Computed values

compound & space group & functional & mass density [g cm⁻³] & energy relative to the most stable decomposition products [meV/atom] & cohesive energy per atom [eV per atom] \\
\hline
Sn3Sb2SeI4 & R3m & r2SCAN+rVV10 & 5.42 & 44 & 2.82 \\